Calculated properties

1T-palladium diselenide by rev-vdW-DF2 => mean density of states in a window of roughly ±0.2 eV centred on EF 0.418 states/eV per atom, mean magnitude of the group velocity on the Fermi surface 5.587 10⁵ m/s
ScHfN₂ (P6₃/mmc) by DFT (LDA) => mean density of states in a window of roughly ±0.2 eV centred on EF 0.269 states/eV per atom
D022 VNi₃ (I4/mmm), +0.75% equibiaxial strain in (001) by DFT-r2SCAN => mean density of states in a window of roughly ±0.2 eV centred on EF 0.609 states/eV per atom, mean magnitude of the group velocity on the Fermi surface 2.899 10⁵ m/s, total energy per atom referenced to zero strain 1.213 meV/atom, direction-averaged in-plane stress σip (positive for tension) 2.418 GPa
Hf2TiTe6 (P-3m1) by BEEF-vdW => mean density of states in a window of roughly ±0.2 eV centred on EF 0.369 states/eV per atom
Ti₃C₂ (P3̄m1) by DFT-r2SCAN => mean density of states in a window of roughly ±0.2 eV centred on EF 0.645 states/eV per atom
SrAg4In (F-43m) by r2SCAN-L => mean density of states in a window of roughly ±0.2 eV centred on EF 0.445 states/eV per atom
Fe₇Al₂ (P3̄m1), ε_biax = +3.6% in the (0001) plane, all other strains zero by optB88-vdW => mean density of states in a window of roughly ±0.2 eV centred on EF 0.752 states/eV per atom, electron spin polarization in an energy window around EF -25.96 %, highest spin moment of any atom 2.433 μB
ScPdCuSn (F4̄3m) by DFT-r2SCAN => mean density of states in a window of roughly ±0.2 eV centred on EF 0.341 states/eV per atom, mean magnitude of the group velocity on the Fermi surface 5.627 10⁵ m/s